Simulation summary

The reaction [C7H18NO2Si]* + Ru(tmm)(CO)3 → [C7H18NO2Si]Ru(tmm)(CO)2* + CO (Ru(tmm)(CO)3 = tricarbonyl(trimethylenemethane)ruthenium) at a full inhibitor layer of (3-aminopropyl)triethoxysilane (bound by APTES + H* → SiC7H18NO2* + C2H6O; 0.7 per nm²) on methylated amorphous SiO₂ with 2.8 Si-CH₃/nm² and 1.4 OH/nm² (model of SiOCH) (1.45 nm² cell) was studied in r²SCAN+rVV10 (remark: not checked against measurements; an unconfirmed saddle; one patch of a glass that a learned potential made; the slab may have a lower form), where its TS energy relative to separated reactants equals 1.18 eV and its activation barrier from the adsorbed state equals 1.84 eV. Within optB88-vdW//r²SCAN+rVV10, the reaction SiH3(NSi2H6) → SiH2(NSi2H6)* + H* at a full inhibitor layer of butanethiol (bound by BuSH → C4H9S* + ½ H2; 6.1 per nm²), less one molecule per cell, on clean (111) facet of Cu (1.48 nm² cell) (remark: not checked against measurements) is found to have a reaction energy before product desorption, relative to the separated reactants of 0.53 eV. Tricarbonyl(2,3-dimethylbutadiene)ruthenium adsorbed on amorphous HfO₂ surface with 6.7 F atoms per nm² (1.19 nm² cell) was studied in transition-state theory on ωB97M-V//r²SCAN+rVV10 (remark: not checked against measurements; one patch of a glass that a learned potential made; the slab has a lower form), where its Arrhenius desorption activation energy of the intact molecule at 250 °C equals 1.07 eV, its lg(k_des/s⁻¹), molecular desorption, T = 150 °C equals 6.1, its lg(k_des/s⁻¹), molecular desorption, T = 250 °C equals 8.6, its lg(k_des/s⁻¹), molecular desorption, T = 350 °C equals 10.2 and its lg(k_des/s⁻¹), molecular desorption, T = 450 °C equals 11.4. Within r²SCAN+rVV10, HfCl4 adsorbed on a full inhibitor layer of phenol (bound by phenol → C6H5O* + H*; 1.7 per nm²), less one molecule per cell, on amorphous Si₃N₄ surface with 4.3 NH₂ nm⁻² and 4.3 NH nm⁻² (1.16 nm² cell) (remark: not checked against measurements; one patch of a glass that a learned potential made; the slab has a lower form) is found to have a molecular ΔE_ads (negative for binding) of -2.00 eV. The reaction MoCl5 → MoCl4* + Cl* at a full inhibitor layer of octylphosphonic acid (bound by OctPO3H2 → OctPO3H2*; 4.5 per nm²) on amorphous Al₂O₃ with 7.2 OH/nm² (1.11 nm² cell, gas at 10 Pa) was studied in transition-state theory on HSE06-D3(BJ)//r²SCAN+rVV10 (remark: not checked against measurements; from a constrained structure, not a true saddle; one patch of a glass that a learned potential made; the final products' energy is unknown; the reference layer relaxed to a lower form; the slab has a lower form; with estimated vibrations), where its log10 of the net turnover frequency in s⁻¹ at 250 °C, neglecting competing reactions equals -46.5, its log10 of the net turnover frequency in s⁻¹ at 400 °C, neglecting competing reactions equals -36.7 and its log10 of the net turnover frequency in s⁻¹ at 550 °C, neglecting competing reactions equals -30.4. The reaction C6H11O* + H2 → C6H12O + H* at a full inhibitor layer of 3-hexyne (bound by hexyne + H* → C6H11*; 2.7 per nm²) on amorphous WO₃ with 4.1 × 10¹⁴ OH/cm² (model of W native oxide) (1.46 nm² cell, gas at 10 Pa) was studied in transition-state theory on HSE06-D3(BJ)//r²SCAN+rVV10 (remark: r2SCAN+rVV10 missed its lab check on layers' densities and losses; one patch of a glass that a learned potential made; the loss may only thin the layer), where its log10 of the net turnover frequency in s⁻¹ at 150 °C, neglecting competing reactions equals -24.4, its log10 of the net turnover frequency in s⁻¹ at 250 °C, neglecting competing reactions equals -19.2, its log10 of the net turnover frequency in s⁻¹ at 350 °C, neglecting competing reactions equals -15.7 and its log10 of the net turnover frequency in s⁻¹ at 450 °C, neglecting competing reactions equals -13.2. Within transition-state theory on rev-vdW-DF2//r²SCAN+rVV10, the reaction [C3H4F3S]* + Ru(tmm)(CO)3 → [C3H4F3S]Ru(tmm)(CO)2* + CO (Ru(tmm)(CO)3 = tricarbonyl(trimethylenemethane)ruthenium) at a full inhibitor layer of CF3C2H4SH (bound by CF3C2H4SH → C3H4SF3* + ½ H2; 5.6 per nm²), less one molecule per cell, on bare TiN(100) slab (1.78 nm² cell, gas at 10 Pa) (remark: not checked against measurements; from a constrained structure, not a true saddle; its electronic state is in doubt; the final products' energy is unknown; with estimated vibrations) is found to have a log10 of the net turnover frequency in s⁻¹ at 150 °C, neglecting competing reactions of -54.0, a log10 of the net turnover frequency in s⁻¹ at 250 °C, neglecting competing reactions of -44.2 and a log10 of the net turnover frequency in s⁻¹ at 350 °C, neglecting competing reactions of -37.4. Within transition-state theory on rev-vdW-DF2//r²SCAN+rVV10, tetrakis(ethylmethylamido)hafnium adsorbed on clean NiSi(010) (Pnma setting, b the shortest axis) (2.26 nm² cell, gas at 10 Pa) (remark: not checked against measurements; the slab has a lower form) is found to have a base-10 logarithm of the equilibrium fractional coverage of the intact adsorbate at 250 °C, without reactions of 0.0. The reaction C2H3O2* + H2O → AcOH + OH* at a full inhibitor layer of acetic acid (bound by AcOH → C2H3O2* + H*; 3.2 per nm²) on bare C54-TiSi2(001) (1.57 nm² cell) was studied in optB88-vdW//r²SCAN+rVV10 (remark: r2SCAN+rVV10 missed its lab check on layers' densities and losses; includes a rearrangement of the surface; the slab has a lower form), where its activation barrier from the adsorbed state equals 0.70 eV. The reaction MoO2(acac)* + H2 → MoHO(OH)(acac)* on Cu2O(100) with 5.6 bridging OH per nm² (a model of copper's native oxide), carrying the product of O-H* + MoO2(acac)2 → O-MoO2(acac)* + Hacac (1.43 nm² cell) was studied in r²SCAN+rVV10 (remark: not checked against measurements; the precursor's own reaction is doubtful), where its activation barrier from the adsorbed state equals 1.29 eV, its TS energy relative to separated reactants equals 1.17 eV and its reaction energy before product desorption, relative to the separated reactants equals 0.25 eV. Within r²SCAN+rVV10, H2O adsorbed on a full inhibitor layer of butylphosphonic acid (bound by BuPO3H2 → PC4H10O3* + H*; 2.8 per nm²) on wurtzite CoO(0001) with 5.7 bridging OH per nm² (a model of native cobalt oxide) (1.40 nm² cell) (remark: includes a rearrangement of the surface) is found to have a Δμ per cell on adsorption (positive for positive end outward) of -0.31 e Å, a ZPVE contribution to the adsorption energy of 0.12 eV and a harmonic entropy change of adsorption, ΔS_ads(250 °C, 1 bar) of -155 J/(mol K). Within transition-state theory on rev-vdW-DF2//r²SCAN+rVV10, triethylaluminium adsorbed on a full inhibitor layer of aniline (bound by aniline → C6H6N* + ½ H2; 2.7 per nm²), less one molecule per cell, on clean (110) facet of W (1.48 nm² cell, gas at 10 Pa) (remark: not checked against measurements; with estimated vibrations) is found to have a base-10 logarithm of the equilibrium fractional coverage of the intact adsorbate at 250 °C, without reactions of -0.1.